Calculated properties

* In3TaS4 in I-43m: DFT (PBEsol) (remark: doubtful) directionally averaged hole effective mass (harmonic mean) 1.796 m_0
* YSc₃Ga₂N₆ in P2/m, no. 10: DFT (PBEsol) directionally averaged hole effective mass (harmonic mean) 0.293 m_0, modulus of rigidity (Hill average) 116.5 GPa, modulus of elasticity (Hill average) 290.4 GPa, Hill-averaged Poisson ratio 0.246, aggregate compressional wave velocity VP 7.927 km s⁻¹